Simulation summary

PBE0@PBE run on F4K2OTe [Cmcm, No. 63] finished: theoretical E_g (direct) = 7.405 eV
PET-MAD-S 1.6 (machine-learned potential) run on BiCa2 [I4/mmm, No. 139] finished: shear modulus (VRH average) = 24.93 GPa, Young's modulus (Voigt–Reuss–Hill average) = 59.04 GPa, elastic stiffness c11 = 58.61 GPa, elastic stiffness c12 = 13.36 GPa, elastic stiffness c13 = 13.92 GPa, elastic stiffness c33 = 84.51 GPa
PET-OMat-S+D3(BJ) (machine-learned potential) run on wurtzite InN [P63mc, No. 186], applied [0001]–[1-100] shear of +2.4% finished: total energy per atom referenced to zero strain = 1.485 meV atom⁻¹, τ_shear = 1.229 GPa
RPBE run on AlCoLa2O6 [P4/mmm, No. 123] finished: average DOS within approximately ±0.2 eV of the Fermi level = 0.342 states/eV per atom, near-E_F spin polarization = -73.15 %, largest local magnetic moment (spin contribution) = 0.750 Bohr magnetons